Simulation summary

| Compound | Space group | System | Theory | Remark | Result |
|---|---|---|---|---|---|
| Al$_2$Cu | No. 140 | suspended (110)-oriented film, 1.41 nm in thickness,, 13-atomic-layer slab with two Al-terminated surfaces, each cleaved 1.35 Å above the underlying Al layer | RPBE on rescaled r²SCAN geometries | this method missed its lab check on elements' work functions | work function 4.26 eV |
| SiF on Mo(321) | - | slab cell with a surface area of 1.11 nm² | rev-vdW-DF2 | - | surface work function at 7.2 adsorbates/nm² 6.38 eV; layer-averaged Bader charge of the adsorbates at a surface density of 7.2 nm⁻² -0.25 e; surface work function at 9.0 adsorbates/nm² 6.50 eV; layer-averaged Bader charge of the adsorbates at a surface density of 9.0 nm⁻² -0.20 e; surface work function at 10.8 adsorbates/nm² 6.74 eV; layer-averaged Bader charge of the adsorbates at a surface density of 10.8 nm⁻² -0.17 e |
| pseudomorphic Pd on Zn(0001) | - | 3 monolayers | r²SCAN+rVV10 | - | work function Φ 5.39 eV; minimum first-layer–substrate Zn distance 2.62 Å; Bader charge per atom in the first layer -0.16 e; surface-layer spin moment per atom, magnitude, from Hirshfeld analysis 0.00 μB; surface-layer d-band centre with respect to the Fermi level -2.17 eV |
| Ru(10$\bar{1}$5) with an adsorbed Me-amd layer | - | 1.69 nm² cell, Me-amd: N,N'-dimethylacetamidinate | rev-vdW-DF2 | - | surface work function at 2.4 adsorbates/nm² 2.95 eV; layer-averaged Bader charge of the adsorbates at a surface density of 2.4 nm⁻² -0.43 e; surface work function at 3.0 adsorbates/nm² 2.63 eV; layer-averaged Bader charge of the adsorbates at a surface density of 3.0 nm⁻² -0.46 e; surface work function at 3.5 adsorbates/nm² 2.54 eV; layer-averaged Bader charge of the adsorbates at a surface density of 3.5 nm⁻² -0.48 e |
| Ir | No. 225 | suspended (111)-oriented film, 0.67 nm in thickness,, slab of 3 atomic layers, ordered O adlayer (7.8 atoms/nm²) on the top surface | r2SCAN | this method missed its lab check on elements' work functions; magnetic here, unlike the bulk, perhaps spuriously | work function Φ averaged over both faces 5.89 eV |
| Os | P63/mmc | free-standing 0.69 nm thick (11-20) film, 5 atomic layers | PBEsol on rescaled r²SCAN geometries | this method missed its lab check on elements' work functions | work function 4.90 eV |
| Mo/N-terminated β-Mo$_2$N(001) covered with atomic chlorine | - | slab cell with a surface area of 1.08 nm² | rev-vdW-DF2 | - | surface work function at 6.5 adsorbates/nm² 5.40 eV; layer-averaged Bader charge of the adsorbates at a surface density of 6.5 nm⁻² -0.54 e; surface work function at 7.4 adsorbates/nm² 5.62 eV; layer-averaged Bader charge of the adsorbates at a surface density of 7.4 nm⁻² -0.51 e; surface work function at 9.3 adsorbates/nm² 6.09 eV; layer-averaged Bader charge of the adsorbates at a surface density of 9.3 nm⁻² -0.45 e |
| adsorption layer of CH$_3$C on the (210) facet of TiSi (silicon termination, cell edges b < c < a) | - | slab cell with a surface area of 0.97 nm² | rev-vdW-DF2 | the surface itself rearranges | surface work function at 10.3 adsorbates/nm² 3.57 eV; layer-averaged Bader charge of the adsorbates at a surface density of 10.3 nm⁻² -1.45 e |
| initially unpassivated silver (111) surface with chlorine adsorbed to an areal density of 13.9 atoms/nm² | - | 0.86 nm² slab cell | RPBE//r²SCAN+rVV10 | a rebuilt layer, which a real surface needn't reach; r2SCAN+rVV10 missed its lab check on level shifts | work function 5.66 eV; Δφ vs. the unmodified surface 1.40 eV |
| Au | No. 225 | suspended (110)-oriented film, 0.73 nm in thickness,, 5 monolayers | PBEsol on rescaled r²SCAN geometries | this method missed its lab check on elements' work functions | work function 5.08 eV |
| atomic Cl adlayer on Ni/Si-terminated NiSi(111) | - | slab cell with a surface area of 1.16 nm² | rev-vdW-DF2 | the surface itself rearranges; may be far too high, as forms that rebuild the surface were set aside | surface work function at 12.1 adsorbates/nm² 5.85 eV; layer-averaged Bader charge of the adsorbates at a surface density of 12.1 nm⁻² -0.64 e |
| pseudomorphic Al on Ir(100) | - | 2 monolayers | r²SCAN+rVV10 | - | work function Φ 4.62 eV; minimum first-layer–substrate Ir distance 2.59 Å; Bader charge per atom in the first layer 1.48 e; surface-layer spin moment per atom, magnitude, from Hirshfeld analysis 0.00 μB |
| an adlayer of CN on Cu(111) | - | 0.9 nm² cell | rev-vdW-DF2 | - | surface work function at 8.9 adsorbates/nm² 8.46 eV; layer-averaged Bader charge of the adsorbates at a surface density of 8.9 nm⁻² -0.47 e; surface work function at 10.0 adsorbates/nm² 8.68 eV; layer-averaged Bader charge of the adsorbates at a surface density of 10.0 nm⁻² -0.46 e |
| AlNi | No. 221 | suspended (111)-oriented film, 0.74 nm in thickness,, 9 atomic planes, Al termination on each side, ordered H adsorption on the top surface at 7.1 atoms nm⁻² | r2SCAN | this method missed its lab check on elements' work functions | work function Φ averaged over both faces 4.18 eV |
| NO(ads) layer on ZrSi$_2$(021) (Si-term., c < a < b) | - | slab cell with a surface area of 0.92 nm² | rev-vdW-DF2 | the surface itself rearranges | surface work function at 1.1 adsorbates/nm² 4.81 eV; layer-averaged Bader charge of the adsorbates at a surface density of 1.1 nm⁻² -2.16 e; surface work function at 8.7 adsorbates/nm² 5.84 eV; layer-averaged Bader charge of the adsorbates at a surface density of 8.7 nm⁻² -2.07 e; surface work function at 9.8 adsorbates/nm² 5.64 eV; layer-averaged Bader charge of the adsorbates at a surface density of 9.8 nm⁻² -1.98 e |
| Ta | No. 229 | free-standing [111] NW (diameter 0.98 nm), 12 atoms per unit cell | RPBE on rescaled r²SCAN geometries | this method missed its lab check on elements' work functions | work function 4.08 eV |
| pseudomorphic V on W(110) | - | 2 monolayers | r²SCAN+rVV10 | - | work function Φ 3.70 eV; minimum first-layer–substrate W distance 2.66 Å; Bader charge per atom in the first layer 0.37 e; surface-layer spin moment per atom, magnitude, from Hirshfeld analysis 1.92 μB; surface-layer d-band centre with respect to the Fermi level 0.67 eV |
| bare platinum(111) | - | inhibitor layer of trimethoxy(propyl)silane (bound by Si(nPr)(OMe)3 → SiC6H15O3* + ½ H2), 1.67 nm² periodic slab, molecular surface concentration 0.6 nm⁻² | r²SCAN+rVV10 | - | work function 4.55 eV |
| pseudomorphic Ni overlayer on Pd(110) | - | 2 ML | r²SCAN+rVV10 | the slab's magnetism may be an artefact | work function Φ 4.23 eV; minimum first-layer–substrate Pd distance 2.68 Å; Bader charge per atom in the first layer 0.17 e; surface-layer spin moment per atom, magnitude, from Hirshfeld analysis 1.01 μB; surface-layer d-band centre with respect to the Fermi level -1.62 eV |
| adsorbed SiH layer on the Si-terminated (021) surface of C49-phase TiSi$_2$ (lattice constants a < c < b) | - | slab cell with a surface area of 1.36 nm² | rev-vdW-DF2 | - | surface work function at 5.9 adsorbates/nm² 4.50 eV; layer-averaged Bader charge of the adsorbates at a surface density of 5.9 nm⁻² -0.16 e; surface work function at 7.4 adsorbates/nm² 4.47 eV; layer-averaged Bader charge of the adsorbates at a surface density of 7.4 nm⁻² -0.17 e; surface work function at 9.6 adsorbates/nm² 4.39 eV; layer-averaged Bader charge of the adsorbates at a surface density of 9.6 nm⁻² -0.14 e |
| an adlayer of tmeda on Si-terminated CoSi2(111) | - | 1.12 nm² cell, tmeda: tetramethylethylenediamine | rev-vdW-DF2 | - | surface work function at 0.9 adsorbates/nm² 3.22 eV; layer-averaged Bader charge of the adsorbates at a surface density of 0.9 nm⁻² 0.00 e; surface work function at 1.8 adsorbates/nm² 3.13 eV; layer-averaged Bader charge of the adsorbates at a surface density of 1.8 nm⁻² -0.04 e; surface work function at 2.7 adsorbates/nm² 2.53 eV; layer-averaged Bader charge of the adsorbates at a surface density of 2.7 nm⁻² -0.05 e |
| CH$_3$CH(CH$_2$)CH$_3$ adlayer on Al-terminated Al$_3$Ti(110) | - | slab cell with a surface area of 1.4 nm² | rev-vdW-DF2 | at best metastable in rev-vdW-DF2; may be far too high, as forms that rebuild the surface were set aside | surface work function at 6.4 adsorbates/nm² 4.08 eV |
| single Sb atom on freestanding 1H-NbS$_2$ monolayer with one S vacancy in the top S layer | - | adatom arriving from the upper side, at its relaxed position, 47-atom periodic layer | rev-vdW-DF2 | - | work function on the adatom side of the sheet 5.84 eV |
| bare TiN(100) | - | inhibitor layer of benzotriazole (bound by benzotriazole → C6H4N3* + ½ H2), 1.78 nm² cell, 0.6 molecules per nm² | r²SCAN+rVV10 | its electronic state is in doubt | work function 3.25 eV |
| pseudomorphically strained Au thin film on an adsorbate-free MgO(100) substrate | - | 3 ML | r²SCAN+rVV10 | - | work function Φ 5.09 eV; minimum first-layer–substrate O distance 2.60 Å; Bader charge per atom in the first layer -0.12 e; surface-layer spin moment per atom, magnitude, from Hirshfeld analysis 0.00 μB; surface-layer d-band centre with respect to the Fermi level -3.49 eV |
| pseudomorphically strained V thin film on an adsorbate-free ZrN(100) substrate | - | 2 ML | r²SCAN+rVV10 | - | work function Φ 4.01 eV; minimum first-layer–substrate N distance 2.02 Å; Bader charge per atom in the first layer 0.17 e; surface-layer spin moment per atom, magnitude, from Hirshfeld analysis 1.23 μB; surface-layer d-band centre with respect to the Fermi level 0.91 eV |
| pseudomorphically strained Pt thin film on an adsorbate-free TiC(100) substrate | - | 2 ML | r²SCAN+rVV10 | - | work function Φ 5.84 eV; minimum first-layer–substrate C distance 1.98 Å; Bader charge per atom in the first layer -0.13 e; surface-layer spin moment per atom, magnitude, from Hirshfeld analysis 0.00 μB; surface-layer d-band centre with respect to the Fermi level -1.76 eV |
| pseudomorphic Zn on bare TiC(100) | - | 3 monolayers | r²SCAN+rVV10 | - | work function Φ 3.60 eV; minimum first-layer–substrate C distance 2.00 Å; Bader charge per atom in the first layer 0.17 e; surface-layer spin moment per atom, magnitude, from Hirshfeld analysis 0.00 μB |
| Al adatom layer on Al/Rh-terminated RhAl(110) | - | slab cell with a surface area of 1.01 nm² | rev-vdW-DF2 | - | surface work function at 13.8 adsorbates/nm² 4.31 eV; layer-averaged Bader charge of the adsorbates at a surface density of 13.8 nm⁻² 0.35 e; surface work function at 15.8 adsorbates/nm² 4.21 eV; layer-averaged Bader charge of the adsorbates at a surface density of 15.8 nm⁻² 0.29 e |
| Nb | Im-3m | free-standing 1.34 nm diameter [110] nanowire, 36 atoms per repeat | RPBE on rescaled r²SCAN geometries | this method missed its lab check on elements' work functions | work function 3.54 eV |
| Rh | Fm-3m | free-standing 0.67 nm thick (110) film, 5 atomic layers, with 9.8 Cl atoms/nm² adsorbed in an ordered layer on the top face | PBEsol on rescaled r²SCAN geometries | this method missed its lab check on elements' work functions | work function Φ averaged over both faces 5.04 eV |
| MoP | No. 187 | free-standing [2$\bar{1}$$\bar{1}$0] NW (diameter 0.58 nm), 6-atom Mo$_3$P$_3$ repeat unit | PBEsol on rescaled r²SCAN geometries | this method missed its lab check on elements' work functions | work function 4.30 eV |